DFT results

Q: What does HSE06 (VASP, unrelaxed, k points: 2) give for Ga substituting for Ge in an amorphous Ti<sub>0.50</sub>(Si,Ge)0.50 contact film on Si<sub>0.5</sub>Ge<sub>0.5</sub> (sample 3, site 13, 8 Ti and 1 Si neighbors)?
A: The E<sub>seg</sub> relative to the bulk is -0.3 eV and the n-SBH change is 0.000 eV.

Q: What does HSE06 + SOC give for P_Si on the film side of the a-Ti<sub>0.62</sub>(Si,Ge)0.38/Si<sub>0.5</sub>Ge<sub>0.5</sub> interface (sample 1, site 3, coordination: 5 Ti + 2 Ge)?
A: The E<sub>seg</sub> relative to the bulk is -1.42 eV and the n-SBH change is -0.084 eV.

Task: estimate the HSE06 (VASP, unrelaxed, k points: 2) result for B substituting for Si in atomic layer 2 of the interface between amorphous Ti<sub>0.50</sub>Si<sub>0.50</sub> and Si (site 2, coordinated by 1 Ti and 4 Si, sample 26).
Answer: E<sub>seg</sub> relative to the bulk -1.23 eV and n-SBH change 0.210 eV

Q: What does r2SCAN (VASP, relaxed) give for substitutional Sb on Si site 6 of plane 4, with 4 Si nearest neighbors, in wide sample 6 of an amorphous Ti<sub>0.50</sub>Si<sub>0.50</sub> contact to Si?
A: The E<sub>seg</sub> relative to the bulk is -0.46 eV, the n-SBH change is -0.392 eV and the excess volume introduced by the dopant is 6.72 Å3.

Q: What does HSE06 (our DFT code, unrelaxed) give for As_Si in the film at the a-Ti<sub>0.50</sub>Si<sub>0.50</sub>/Si interface (wide sample 5, site 11, coordination: 4 Ti, 3 Si)?
A: The E<sub>seg</sub> relative to the bulk is -0.38 eV and the n-SBH change is -0.015 eV.

Q: What does r2SCAN (VASP, unrelaxed, k points: 4) give for substitutional As on Si site 1 (2 Ge and 2 Si neighbors) in layer 1 of the a-Ti<sub>0.33</sub>(Si,Ge)0.67/Si<sub>0.5</sub>Ge<sub>0.5</sub> interface (sample 2)?
A: The E<sub>seg</sub> relative to the bulk is -0.91 eV and the n-SBH change is -0.300 eV.

Task: estimate the HSE06 + SOC result for Se in a void of the film (site 3, with 3 Ti, 1 Ge and 3 Si as neighbours) at a contact of amorphous Ti0.50(Si,Ge)0.50 on Si0.5Ge0.5, sample 10.
Answer: E<sub>seg</sub> relative to the bulk -2.24 eV and n-SBH change -0.100 eV

Q: What does r2SCAN (VASP, unrelaxed, k points: 4) give for P in a void of the film (site 2, with 3 Ti and 5 Si as neighbours) at a contact of amorphous Ti0.50Si0.50 on Si, sample 23?
A: The E<sub>seg</sub> relative to the bulk is 2.35 eV and the n-SBH change is 0.014 eV.

Q: What does HSE06 + SOC give for substitutional B on Ge site 3 of plane 4, with 3 Ge and 1 Si nearest neighbors, in sample 3 of an amorphous Ti<sub>0.50</sub>(Si,Ge)0.50 contact to Si<sub>0.5</sub>Ge<sub>0.5</sub>?
A: The E<sub>seg</sub> relative to the bulk is -0.49 eV and the n-SBH change is 0.707 eV.